Computed values

At the transition-state theory on rev-vdW-DF2//r2SCAN+rVV10 level, the reaction O-H* + Ru(tmm)(CO)3 → O-Ru(CO)3(tmm·H)* (Ru(tmm)(CO)3 = tricarbonyl(trimethylenemethane)ruthenium) at a full inhibitor layer of trimethoxy(propyl)silane (bound by Si(nPr)(OMe)3 + H* → SiC5H13O2* + CH4O; 2.8 per nm²), less one molecule per cell, on amorphous SiO₂ with 4.1×10¹⁴ OH/cm² (1.45 nm² periodic slab, gas held at 10 Pa) (remark: not checked against measurements; an unconfirmed saddle; one patch of a glass that a learned potential made; the slab has a lower form; with estimated vibrations) shows an activation energy of the reaction from the adsorbed state, from the local Arrhenius slope at 250 °C of 1.47 eV, a lg(k/s⁻¹) for the reaction starting from the adsorbed state, 250 °C of -2.1, a log10 kr (reverse reaction, kr in s⁻¹) at 250 °C of 4.8 and a lg(rf / s⁻¹) per site, reverse reaction excluded, T = 250 °C of -9.1.
At the transition-state theory on optB88-vdW//r2SCAN+rVV10 level, the reaction N-H* + Hf(NMe2)4 → N-Hf(NMe2)3* + HNMe2 (Hf(NMe2)4 = tetrakis(dimethylamido)hafnium) at a full inhibitor layer of trichloro(propyl)silane (bound by Si(nPr)Cl3 + H* → SiC3H7Cl2* + HCl; 2.6 per nm²), less one molecule per cell, on a-Si₃N₄ with 4.3 NH₂/nm² and 4.3 NH/nm² (1.16 nm² periodic slab, gas held at 10 Pa) (remark: not checked against measurements; its edge-sharing tetrahedra may be unusually reactive; one patch of a glass that a learned potential made; the slab has a lower form; with estimated vibrations) shows an activation energy of the reaction from the adsorbed state, from the local Arrhenius slope at 250 °C of 1.20 eV, a lg(k/s⁻¹) for the reaction starting from the adsorbed state, 250 °C of -3.1, a log10 kr (reverse reaction, kr in s⁻¹) at 250 °C of 10.3 and a log10 of the reactive sticking coefficient at 250 °C of -15.0.
At the transition-state theory on ωB97M-V//r2SCAN+rVV10 level, the reaction O-H* + Ru(EtCp)2 → O-Ru(EtCp)* + EtCpH (Ru(EtCp)2 = bis(ethylcyclopentadienyl)ruthenium) at a full inhibitor layer of butanethiol (bound by BuSH + OH* → C4H9S* + H2O; 3.3 per nm²), less one molecule per cell, on amorphous HfO₂ with 6.7×10¹⁴ OH/cm² (1.19 nm² periodic slab, gas held at 10 Pa) (remark: not checked against measurements; a lower path may exist; one patch of a glass that a learned potential made; with estimated vibrations) shows an activation energy of the reaction from the adsorbed state, from the local Arrhenius slope at 250 °C of 2.52 eV, a lg(k/s⁻¹) for the reaction starting from the adsorbed state, 250 °C of -11.8, a log10 kr (reverse reaction, kr in s⁻¹) at 250 °C of 4.4 and a lg(rf / s⁻¹) per site, reverse reaction excluded, T = 250 °C of -15.5.
According to transition-state theory on r2SCAN+rVV10, the reaction HfCl4 → HfCl3* + Cl* at a full inhibitor layer of (dimethylamino)trimethylsilane (bound by SiMe3(NMe2) → SiC5H14N* + ½ H2; 2.0 per nm²) on clean (100) surface of copper (1.01 nm² periodic slab, gas held at 10 Pa) (remark: not checked against measurements; from a constrained structure, not a true saddle; the inhibitors move aside, over an unknown barrier; the top may be a constrained point on the way into the layer; with estimated vibrations) has an activation energy of the reaction from the adsorbed state, from the local Arrhenius slope at 250 °C of 0.99 eV, a log10 of the pre-exponential factor for the reaction from the adsorbed state in s⁻¹ at 250 °C of 13.5, a lg(k/s⁻¹) for the reaction starting from the adsorbed state, 250 °C of 3.9, a log10 kr (reverse reaction, kr in s⁻¹) at 250 °C of 3.7 and a lg(rf / s⁻¹) per site, reverse reaction excluded, T = 250 °C of 1.2.
According to transition-state theory on r2SCAN+rVV10, the reaction MoO2Cl2 → MoOCl2* + O* at a full inhibitor layer of butanethiol (bound by BuSH → C4H9S* + ½ H2; 5.7 per nm²) on clean (0001) surface of ruthenium (1.57 nm² periodic slab, gas held at 10 Pa) (remark: not checked against measurements; from a constrained structure, not a true saddle; the inhibitors move aside, over an unknown barrier; the top may be a constrained point on the way into the layer; with estimated vibrations) has an activation energy of the reaction from the adsorbed state, from the local Arrhenius slope at 400 °C of 1.74 eV, a log10 of the pre-exponential factor for the reaction from the adsorbed state in s⁻¹ at 400 °C of 12.6, a lg(k/s⁻¹) for the reaction starting from the adsorbed state, 400 °C of -0.4, a log10 kr (reverse reaction, kr in s⁻¹) at 400 °C of -2.1 and a lg(rf / s⁻¹) per site, reverse reaction excluded, T = 400 °C of -9.0.
At the transition-state theory on r2SCAN+rVV10 level, the reaction HfCl4 → HfCl3* + Cl* at a full inhibitor layer of hexanethiol (bound by HexSH → C6H13S* + ½ H2; 6.1 per nm²), less one molecule per cell, on clean (110) surface of tungsten (1.48 nm² periodic slab, gas held at 10 Pa) (remark: not checked against measurements; from a constrained structure, not a true saddle; the inhibitors move aside, over an unknown barrier; the reference layer relaxed to a lower form; the top may be a constrained point on the way into the layer; with estimated vibrations) shows an activation energy of the reaction from the adsorbed state, from the local Arrhenius slope at 250 °C of 1.64 eV, a log10 of the pre-exponential factor for the reaction from the adsorbed state in s⁻¹ at 250 °C of 12.1, a lg(k/s⁻¹) for the reaction starting from the adsorbed state, 250 °C of -3.7, a log10 kr (reverse reaction, kr in s⁻¹) at 250 °C of -6.0 and a log10 of the reactive sticking coefficient at 250 °C of -16.7.